Calculated properties

At the r²SCAN level, Ni₆RuPt₅ (Immm) shows a shortest Ni–Pt bond length of 2.58 Å and a shortest Ni–Ru bond length of 2.60 Å.